Simulation summary

Q: What does scalar-relativistic Hartree-Fock give for an isolated Hf⁰–Tl⁰ atom pair (lowest electronic state found, relative to the separate atoms) (remark: not checked against measurements)?
A: The energy relative to the separated atoms at R = 0.45 Å is 7709.2 eV, the energy relative to the separated atoms at R = 0.5 Å is 5404.7 eV, the energy relative to the separated atoms at R = 0.6 Å is 2755.2 eV, the energy relative to the separated atoms at R = 0.7 Å is 1523.2 eV, the energy relative to the separated atoms at R = 0.8 Å is 881.8 eV and the energy relative to the separated atoms at R = 0.9 Å is 529.3 eV.

Task: estimate the scalar-relativistic Hartree-Fock result for an isolated Os⁰–Hg⁰ atom pair (lowest electronic state found, relative to the separate atoms) (remark: not checked against measurements).
Answer: energy relative to the separated atoms at R = 0.45 Å 7979.3 eV, energy relative to the separated atoms at R = 0.5 Å 5542.3 eV, energy relative to the separated atoms at R = 0.6 Å 2855.0 eV, energy relative to the separated atoms at R = 0.7 Å 1589.6 eV, energy relative to the separated atoms at R = 0.8 Å 924.1 eV and energy relative to the separated atoms at R = 0.9 Å 554.9 eV

Q: What does scalar-relativistic PBE0 give for a free pair of neutral lutetium atoms (lowest electronic state found, relative to the separate atoms) (remark: not checked against measurements)?
A: The energy relative to the separated atoms at R = 1.5 Å is 26.42 eV, the energy relative to the separated atoms at R = 1.6 Å is 17.52 eV, the energy relative to the separated atoms at R = 1.8 Å is 7.879 eV, the energy relative to the separated atoms at R = 2 Å is 3.395 eV, the energy relative to the separated atoms at R = 2.2 Å is 1.171 eV and the energy relative to the separated atoms at R = 2.4 Å is -0.101 eV.

Task: estimate the scalar-relativistic Hartree-Fock result for an isolated Lu⁰–Ta⁰ atom pair (lowest electronic state found, relative to the separate atoms) (remark: not checked against measurements; lacks spin-orbit coupling, which matters here).
Answer: energy relative to the separated atoms at R = 1.8 Å 8.082 eV, energy relative to the separated atoms at R = 2 Å 3.361 eV and energy relative to the separated atoms at R = 2.2 Å 0.945 eV